Q: What does AM05 give for AgCuMgSiSe4 (I-4)?
A: The calculated lowest direct bandgap is 0.734 eV.

Q: What does DD-r2SCANH give for SrCaGe₂Se₄ (P2/m)?
A: The calculated lowest direct bandgap is 2.119 eV.

Task: estimate the GW (G0W0@r2SCAN) result for YAgTiS₄ (Imma).
Answer: calculated lowest direct bandgap 0.905 eV

Task: estimate the vdW-DF-cx result for LiZrIrPb (F4̄3m) (keeping the LiZrIrSn lattice).
Answer: calculated lowest direct bandgap 1.955 eV